Simulation summary

When the gas-phase dissociative electron attachment e⁻ + SiH3(dmae) → SiH2(dmae)⁻ + H (dmae: 2-dimethylaminoethoxo) is calculated with ωB97M-V//ωB97X-D3(BJ) (remark: not checked against measurements), the thermochemical threshold energy at 0 K is 2.62 eV.
When the reaction Hf(OtBu)4 → Hf(OtBu)3* + OtBu* (Hf(OtBu)4 = tetrakis(tert-butoxo)hafnium) on amorphous Al2O3 with 7.2 OH per nm² (2.22 nm² cell) is calculated with rev-vdW-DF2//r2SCAN+rVV10 (remark: not checked against measurements; one patch of a glass that a learned potential made; other bonds change too; the slab has a lower form), the reaction energy (from the separated reactants to the adsorbed products, with the surface annealed) is -1.59 eV.
When a freestanding 0.68 nm thick membrane with (110) surface orientation, made of Ir (Fm-3m) (5-atomic-layer slab, ordered N adsorption on the top side at a coverage of 9.5 × 10¹⁴ atoms/cm², conduction along [1-10] at 300 K) is calculated with PBEsol on rescaled r2SCAN geometries (remark: not checked against measurements), the ballistic conductance per width (Fermi level shifted by -0.2 eV) is 10.9 G₀/nm, the ballistic conductance per width (Fermi level shifted by -0.1 eV) is 11.6 G₀/nm, the ballistic conductance per width (Fermi level shifted by +0.1 eV) is 12.3 G₀/nm and the ballistic conductance per width (Fermi level shifted by +0.2 eV) is 13.0 G₀/nm.
We ran r2SCAN+rVV10 on wurtzite-structure AlN with an overall cation-site La fraction of 16.7% and the dopants placed only in every other basal plane (relaxed lattice, Al₄₀La₈N₄₈ simulation cell) and found that its static permittivity perpendicular to c (at fixed strain) is 11.57 and its static permittivity along c (at fixed strain) is 11.61.